Within r2SCAN, an O atom (of a hydroxyl; neighbours Zn at 2.00 Å (which has 4 O), In at 2.16 Å (5 O), In at 2.60 Å (6 O); H at 0.977 Å; 0.98 Å from the defect) at interstitial H (charge +1; as a hydroxyl; nearest metals Zn at 2.3 Å, In at 2.5 Å, Zn at 2.8 Å, In at 2.9 Å and Zn at 3.1 Å) in amorphous InGaZnO4 (cooled at 270 K/ps) (remark: not checked against measurements; a learned potential made the glass; without the cell's charged background, about 0.2 eV higher per unit of positive charge; with the core hole its sign may differ) is found to have an initial-state O 1s core-level shift (CLS) from the mean O binding energy in the defect-free film of 0.97 eV and an initial-state O 1s core-level binding energy shift relative to the same atom in the defect-free structure of 1.39 eV.